Calculated properties

chalcopyrite CdGeAs₂
functional: r²SCAN+rVV10
κ_lat along the a axis at 300 K from the phonon Boltzmann equation in r2SCAN: 6.99 W/m-K
lattice thermal conductivity along the b axis at 300 K (BTE, r2SCAN): 6.99 W/m-K
lattice thermal conductivity κL in the c direction at 300 K from the phonon BTE with the r2SCAN functional: 7.06 W/m-K
phonon mean free path at which the normalized cumulative κL reaches 0.5 (BTE with r2SCAN, T = 300 K): 232.1 nm
directionally averaged lattice thermal conductivity κl at 300 K for a monoisotopic composition (Peierls–Boltzmann equation, r2SCAN): 7.09 W/m-K
relative weight of four-phonon processes in the scattering of heat-conducting phonons at 300 K (r2SCAN Boltzmann transport): 14.9 %
experiment: thermal conductivity = 4.18 W/(m K) (single crystal, in the basal plane), thermal conductivity = 4.9 W/(m K) (298 K)

ordered CaTe₀.₈Se₀.₂ (space group I4̄m2)
functional: HSEsol
calculated bandgap: 3.1 eV

HfO₂ (space group P4₂/nmc)
functional: a fit to the RPA's screening (on r²SCAN's bands)
screening parameter μ: 1.52 Å⁻¹

Ti₅Al₃C (space group P6₃/mcm), wavelength: 633, thickness: 10
functional: DFT (PBEsol)
b* (yellowness/blueness): 7
CIE 1976 a,b chroma: 8
planar-surface αs: 42 %
visible light transmittance of a film 10 nm thick: 23 %
energy width of the hyperbolic regime: 0.00 eV
polarised reflectance contrast ΔR at 633 nm: 10 points

CaY2Te4 (space group P2/m)
functional: HSE06 hybrid DFT
static dielectric constant: 14

TiNb₄C₄ (space group I4/m)
functional: r2SCAN meta-GGA
density ρ: 7.03 g/cm³
formation energy ΔEcp relative to the most competing phases: 18 meV per atom
atomisation energy per atom: 7.50 eV atom⁻¹
DOS at EF: 0.42 per eV per atom

Sr₂CuCoN₂ (space group Pmmm)
functional: Boltzmann equation in r²SCAN
remark: without scattering by electrons or spins
κL anisotropy (max/min) at 300 K from the r²SCAN phonon BTE: 5.53
r2SCAN BTE phonon thermal conductivity κph in the direction of poorest heat conduction at 300 K: 5.90 W/m-K
direction-averaged lattice contribution to the thermal conductivity at 300 K from Boltzmann transport theory at the r2SCAN level: 20.28 W/m-K

Cs2Mg2W3O12 (space group P213)
functional: MPB, on r²SCAN with the gap of HSE06
smallest centre-to-centre separation of a waveguide pair at λ = 450 nm: 1100 nm